compound, space group, case, theory, remark, result
zircon-type HfSiO4, -, "silicon-site aluminum (Al_Si), 16.7% Al", r²SCAN, -, net magnetic moment of the simulation cell (spin only) 0.919 Bohr magnetons; maximum local spin moment 0.115 Bohr magnetons
Zn2GeO4, I41/amd, "B substituting for Ge, 1 in 4", GGA-PBEsol, "doubtful: the moment doesn't fit the electron count, so bands are partly filled on this k-mesh", net magnetic moment of the simulation cell (spin only) 0.571 Bohr magnetons; maximum local spin moment 0.072 Bohr magnetons
orthorhombic TiCaO3, -, "titanium-site tantalum (Ta_Ti), 25% Ta", AM05, doubtful, net magnetic moment of the simulation cell (spin only) 0.108 Bohr magnetons; maximum local spin moment 0.031 Bohr magnetons
SnMnNa2Se4, I-4, "manganese-site aluminum (Al_Mn), 1 in 4", r²SCAN, "doubtful: the moment doesn't fit the electron count, so bands are partly filled on this k-mesh", net magnetic moment of the simulation cell (spin only) 4.25 Bohr magnetons; maximum local spin moment 4.445 Bohr magnetons
Mg2MnCl6, -, "S substituting for Cl (next to 1 Mg and 2 Mn) in a sheet, 1 in 18", r2SCAN+rVV10, -, net magnetic moment of the simulation cell (spin only) 14 Bohr magnetons; maximum local spin moment 4.546 Bohr magnetons
AlCsCl4, Pnma, "chlorine-site tellurium (Te_Cl) (site 1 of 3), 1 in 32", LDA, -, net magnetic moment of the simulation cell (spin only) 1.004 Bohr magnetons; maximum local spin moment 0.430 Bohr magnetons
orthorhombic perovskite GaLaO3, -, "oxygen-site carbon (C_O) (site 1 of 2), 1 in 24", GGA-PBEsol, -, net magnetic moment of the simulation cell (spin only) 2 Bohr magnetons
TaVPt14, P4/mmm, "neutral V-on-Pt antisite (site 5 of 5), 32-atom cell", GGA-PBEsol, doubtful, net magnetic moment of the simulation cell (spin only) 0.396 Bohr magnetons